First-principles data

## amorphous InGaZnO₄, Zn atom (neighbours O at 1.92, 1.94, 2.01 and 2.04 Å; nearest metal Ga at 3.24 Å; 2.35 Å from the defect) at an O vacancy (charge +2; the missing O was bonded to 1 In, 1 Ga and 2 Zn; nearest metals Zn at 2.2 Å, Zn at 2.4 Å, In at 2.4 Å, Ga at 3.0 Å and In at 3.6 Å)
HSE06 ΔSCF on r²SCAN geometries results
remark: not checked against measurements; a learned potential made the glass; includes a lasting rearrangement of the glass; without the cell's charged background, about 0.2 eV higher per unit of positive charge
core-level Zn 2p binding-energy shift (relative to its element's mean in the defect-free film): -0.36 eV